DFT results

reidite (ZrSiO4), As-on-O substitution (As_O), 1/16 substitution by WC (remark: doubtful) -> calculated maximum gap around the Fermi energy 1.057 eV; vs observed: undoped ZrSiO4 (body-centred tetragonal, I41/amd): band gap = 6.5 eV (approximate)
trigonal PbMn2Cl6 (lead manganese chloride) (P-31m, trigonal) by PBEsol -> bulk elastic modulus 39 GPa
orthorhombic Sn2GeSi (Ama2, orthorhombic), neutral antisite Si on the Ge sublattice (Si_Ge), supercell size: 32 atoms by PBEsol -> density of states within about 0.4 eV of the Fermi energy 0.157 states/eV per atom
orthorhombic MgZn2SSe2 (Imm2, orthorhombic), (0 1 0) face, thickness t = 10.0 Å by PBEsol -> EA 3.8 eV
NaAcTe2 (R-3m), neutral Li interstitial, 28-atom cell, from the pure elements by PBEsol (remark: doubtful) -> formation energy -0.2 eV
monoclinic HfVMnSi2 (hafnium vanadium manganese silicide) (C2/m, monoclinic) by r2SCAN -> theoretical density 7.809 g cm⁻³, nearest-neighbor distance averaged over all atoms 2.407 Å, lattice constant a 9.262 Å, b-axis lattice constant 4.004 Å, lattice constant c 9.035 Å, β (conventional cell) 120.2 °
cubic Ta4InSe4S4 (F-43m, cubic), (0 0 1) face, thickness t = 5.2 Å by PBEsol -> γ_surf 0.5 J m⁻²
monoclinic Ga7SeN8 (Cm, monoclinic), short dopant–dopant distance by LDA (remark: doubtful: it includes the strain energy of another functional's geometry) -> pair interaction energy E_int (negative values indicate attraction) -1.120 eV
orthorhombic RbKAuP (rubidium potassium gold phosphide) (Ama2, orthorhombic), neutral H interstitial (H_i), 32-atom simulation cell, with respect to the elemental phases by PBEsol+D3(BJ) (remark: doubtful: it includes the strain energy of another functional's geometry) -> formation energy 0.7 eV
tetragonal InAl2As2Sb (I-4m2, tetragonal), (1 0 0) face, thickness t = 10.6 Å by PBEsol -> γ_surf 0.6 J m⁻²
Li2CdSiSe3Te (Cm) by r2SCAN -> calculated bandgap energy 1.9 eV
tetragonal FeRh4ZnSnPb (I-4m2, tetragonal) by MACE-MPA-0 (machine-learned potential) -> Voigt–Reuss–Hill shear modulus 33.19 GPa, aggregate Young's modulus Y (VRH) 93.10 GPa, ω_max(Γ) of the simulation cell 196.9 cm-1, mixing energy relative to FeRh4ZnPb2 and FeRh4ZnSn2 in the P4/mmm structure 3.565 meV per atom, VRH Poisson's ratio 0.403, longitudinal acoustic velocity (polycrystalline average) 4.247 km/s
cubic CuGa5O8 (copper gallium oxide) (F-43m, cubic), S-on-O substitution (S_O) (next to 4 Ga), 1/16 substitution by PBEsol -> density of states within about 0.4 eV of the Fermi energy 0.292 states/eV per atom, net spin magnetisation per cell 0.078 Bohr magnetons, maximum site-projected spin moment 0.067 Bohr magnetons
KHCl2 (C2/m) by HSE06 -> lattice constant a 8.529 Å, b-axis lattice constant 4.924 Å, lattice constant c 6.641 Å, theoretical density 1.462 g cm⁻³, nearest-neighbor distance averaged over all atoms 1.960 Å, mean nearest-neighbour (NN) distance of potassium for a coordination number of 6 3.192 Å
trigonal Ti-Ta-Nb-Mo compound TiTaNbMo6 (P312, trigonal) by r2SCAN+rVV10 -> calculated bandgap energy 0.0 eV
monoclinic SiTeI (C2/m, monoclinic), Se-on-Te substitution (Se_Te), x_Se = 8.33% by DD-r2SCANH (remark: doubtful: the k-mesh, or the interpolation on it, may be too coarse) -> calculated maximum gap around the Fermi energy 2.362 eV, calculated HOMO-LUMO gap 2.362 eV
tetragonal Sc4Ga2O (scandium gallium oxide) (I4/mmm, tetragonal), (1 0 0) face, thickness t = 8.4 Å by PBEsol -> electron work function 3.1 eV
orthorhombic Nb2WReSe8 (niobium tungsten rhenium selenide) (Pmm2, orthorhombic), neutral Se vacancy (V_Se) (site 3 of 4), supercell size: 24 atoms by rVV10 -> density of states within about 0.4 eV of the Fermi energy 0.545 states/eV per atom, net spin magnetisation per cell 0.000 Bohr magnetons, maximum site-projected spin moment 0.000 Bohr magnetons
Ca2PtNi3 (R-3m), neutral N interstitial, 24-atom cell, from the pure elements by PET-OMat-S (machine-learned potential) -> formation energy -0.3 eV
monoclinic TiSn3S4Te4 (Cm, monoclinic), Cl-on-Te substitution (Cl_Te) (site 1 of 3), 1/8 substitution by HSE06 -> calculated HOMO-LUMO gap 0.000 eV
Ta2Al, (101) film, about 10 Å thick, with B for the outermost Al by HSE06 -> calculated bandgap energy 0.0 eV
orthorhombic Ca-Ir-Ga compound CaIrGa4 (Pmma, orthorhombic), (0 0 1) face, thickness t = 6.9 Å by HISS -> density of states within about 0.2 eV of the Fermi energy 0.717 states/eV per atom
SrRh2SiGe (P4/nmm), (110) surface, 8.5 Å film by r2SCAN -> γ_surf 1.1 J m⁻²
Mn3Pt12Sn (P4/mmm), neutral Pt vacancy (site 3 of 5), 32-atom cell, from the pure elements by PBEsol -> formation energy 2.0 eV